Crystal, Symmetry, Case, Functional, Remark, Result
Lu3MgO, Pm-3m, -, PBEsol, -, cell volume per atom 20 A^3/atom
TaTiGe, Fmmm, -, HSE06, -, enthalpy of formation -0.6 eV per atom
NiPt2Zr, P4/mmm, -, HSE06, -, cell volume per atom 15 A^3/atom
Pt8Co, I4/mmm, +0.75% equibiaxial strain in (001), LDA, -, density of electronic states g(E) within roughly 0.2 eV on either side of the Fermi level 1.490 states/eV per atom; near-E_F spin polarization -35.63 %; largest local magnetic moment (spin contribution) 2.070 μB
Zr3SSe3Te2, P3m1, -, HSE06+D3(BJ), -, enthalpy of formation -1.4 eV per atom
Ba2MgS2Br2, I4/mmm, -1% biaxial strain in the (100) plane, HSE06, -, calculated lowest direct band-gap energy E_dir 3.795 eV
Ba8P4SO, C2/m, -, r2SCAN+D3(BJ)-ATM, doubtful, CBM effective mass 0.55 m₀
GaZn2Sc3, P-3m1, -1.6% equibiaxial strain in (0001), r2SCAN, without LO-TO splitting, ω_max(Γ) 251 cm-1
Ca2MgNAs, P4/mmm, -, r2SCAN0+SOC, -, cell volume per atom 19 A^3/atom
AgCu2Au3, C2/m, -, LDA, -, density of electronic states g(E) within roughly 0.4 eV on either side of the Fermi level 0.269 states/eV per atom
TiRh4, I4/mmm, on the lattice of CrRh4, r2SCAN, -, density of electronic states g(E) within roughly 0.2 eV on either side of the Fermi level 1.109 states/eV per atom
M-yttrium orthotantalate, C2/c, -, PBEsol, -, lowest q = 0 optical phonon frequency ν_opt (minus sign if imaginary) 115.4 cm-1; Tr(κ_L)/3 at 300 K 5.596 W/(m·K); direction-averaged lattice contribution to the thermal conductivity at 300 K with every element isotopically pure 5.598 W/(m·K)